Simulation summary

NaAgPdF6 [P312] was studied in r2SCAN+rVV10, where its theoretical density equals 4.56 g/cc, its formation energy ΔEcp relative to the most competing phases equals 53 meV/atom and its cohesive energy of the solid equals 3.36 eV per atom. galena (lead(II) sulfide) [Fm-3m] was studied in DFT (r2SCAN), where its theoretical density equals 7.45 g/cc, its formation energy ΔEcp relative to the most competing phases equals -367 meV/atom and its cohesive energy of the solid equals 3.55 eV per atom. Experimentally, it has a density of 7.6 g/cm³ (rock salt, 300 K) and a cohesive energy of 574.2 kJ/mol (standard enthalpy of atomisation at 298 K).